Calculated properties

According to r2SCAN, Sc2Mn3Zn3Cd in Cm (remark: doubtful: the cell and its end members may not have kept one structure) has an energy of mixing ΔE_mix (reference states: Sc2Mn3Zn4 and Sc2Mn3Cd4, both in space group Fmmm) of 69.21 meV/atom.